crystal  case  theory  remark  result
2H-aluminium nitride  Ti replacing Al neighboring C replacing N (Ti_Al–C_N), charge +1, spin 1/2, about C3v symmetry, nucleus: Ti with 3 N at 1.92 Å and 1 C at 1.97 Å, part of the defect, 1.97 Å from the atom with the most spin  r2SCAN on HSE06 geometries  transition-metal guests' couplings missed their lab check; much of the isotropic part may be the PAW potential's error; the orbital term is left out, and may be large; in a test radical the isotropic part was over 25% off the all-electron value  isotropic part of the ⁴⁷Ti hyperfine tensor -115 MHz
monoclinic hafnium(IV) oxide  interstitial O neighboring Ti replacing Hf (O_i–Ti_Hf), charge +1, spin 1/2, about C1 symmetry, nucleus: Ti with 7 O at 1.88 to 2.28 Å, part of the defect, 2.96 Å from the atom with the most spin  r2SCAN on HSE06 geometries  transition-metal guests' couplings missed their lab check; in a test radical the isotropic part was over 25% off the all-electron value  isotropic part of the ⁴⁷Ti hyperfine tensor 0.93 MHz; axial component of the ⁴⁷Ti hyperfine tensor, (A∥ − a_iso)/2 0.08 MHz
antiferrodistortive strontium titanium trioxide  Co replacing Ti (Co_Ti), charge -1, spin 2, about C1 symmetry, nucleus: Ti with 6 O at 1.84 to 2.04 Å, 3.87 Å from the atom with the most spin, mean of 3 alike  PBEsol on HSE06 geometries  hardly checked against measurements for such a metal; the ground state is unsure; some of the distortion may be the host's own  isotropic part of the ⁴⁷Ti hyperfine tensor -1.87 MHz; axial component of the ⁴⁷Ti hyperfine tensor, (A∥ − a_iso)/2 -0.33 MHz
monoclinic zirconium(IV) oxide  vacant O site neighboring Ti replacing Zr (Va_O–Ti_Zr), charge -1, spin 1/2, on the O site with 3 Zr at a mean 2.09 Å, about C1 symmetry, nucleus: Ti with 6 O at 2.04 to 2.40 Å, part of the defect and with the most spin  DD-PBE0 on HSE06 geometries  transition-metal guests' couplings missed their lab check; much of the isotropic part may be the PAW potential's error; the orbital term is left out, and may be large  isotropic part of the ⁴⁷Ti hyperfine tensor 23.9 MHz